Calculated properties

Compound  System  Theory  Remark  Result
two H on one O site, (2H)_O, in amorphous InGaZnO4 with a low density of 4.75 g/cm³  -  hybrid DFT (HSE06)  a learned potential made the glass; not checked against measurements  reaction energy per H for filling the vacancy with H from H2(g), standard deviation over sites (q = 0 empty, q = 0 filled, EF at CBM) 0.22 eV; reaction energy per H for filling the vacancy with H from H2(g), standard deviation over sites (q = +2 empty, q = 0 filled, EF at CBM) 0.37 eV
α-cristobalite SiO2(101) with 4.9 single Si-OH groups per nm²  reaction O-Hf(NEtMe)3* + MeNH2 → O-Hf(NHMe)(NEtMe)2* + HNEtMe (co-reactant's ligand exchange; following O-H* + Hf(NEtMe)4 → O-Hf(NEtMe)3* + HNEtMe; the grafted Hf is bonded to one O and one OH of the surface), periodic surface cell, 1.63 nm²  ωB97M-V//r2SCAN+rVV10  r2SCAN+rVV10 missed its lab check on barriers; a barrierless path may exist; a lower path may exist; other bonds change too  reverse activation energy from the adsorbed products 1.16 eV